First-principles data

CsYCdS3 (space group Cmcm) by r²SCAN+rVV10 -> net magnetization 0.00 μB/atom
SrLaCuTiO$_{6}$ (411) surface (space group P2/c, no. 13) by DFT-r2SCAN -> workfunction 5.54 eV
Pd$_{8}$Ge (space group I4/mmm, no. 139) by DFT-r2SCAN -> V/N 14.8 Å³/atom
MnCH3PO3·H2O (space group Pmn21) by r²SCAN+U+rVV10 -> net magnetization 0.00 μB/atom
rock-salt YSb, temperature: 800 by PET-MAD, by classical dynamics -> mean CLTE, 300 K to 800 K (MD, universal potential) 11.3 ppm/K
Nb$_{3}$OsC (space group Im$\bar{3}$, no. 204) by a learned potential, on a structure that the potential relaxed and DFT didn't -> mean atomic volume of the structure optimised with a machine-learned potential and not with DFT 15.04 Å³/atom, formation energy from a machine-learning potential on its own relaxed structure without DFT relaxation -0.284 eV atom⁻¹, energy relative to competing phases from a machine-learning potential, on a geometry optimized with the potential but not with DFT 197 meV per atom
Bi-II by r²SCAN+rVV10 -> theoretical density 10.45 g/cm³, energy above the convex hull of competing phases 67 meV per atom, cohesive energy 2.46 eV atom⁻¹, DOS at E$_{F}$ 0.51 per eV per atom [lab value: Bi (A7, R-3m): density = 9.8 g/cm³ (293 K); Bi (R-3m): cohesive energy = 207 kJ/mol, or 2.15 eV per atom (atomisation energy)]
Rb4Bi2Si2O7(CO3)2 (space group C2) by r²SCAN+rVV10 -> energy separation to the next conduction band at the CBM 0.35 eV, minimum energy spacing between the highest and second-highest valence bands near the band edge 0.06 eV, hole effective mass in the lightest direction 2.29 m₀, splitting between the spin-up and spin-down valence band maxima 0.00 eV, splitting between the top two valence bands at the VBM 0.07 eV